DFT results

Ru3AuAlB7 [Pm] by rSCAN (remark: doubtful: it includes the strain energy of another functional's geometry) => formation energy -0.02 eV/atom
InMn4Cr [P63mc] by PBE => formation energy 0.20 eV/atom
ferroferric oxide (Fe3O4) [F-43m] by PBEsol => formation energy -1.19 eV/atom; vs experiment: Fe3O4 (magnetite, α, Fd-3m): formation enthalpy = -1118.4 kJ/mol, or -1.6559 eV/atom (298 K)
YScAlN3 [P3m1] by SevenNet-0+D3(BJ) (machine-learned potential) => formation energy -1.65 eV/atom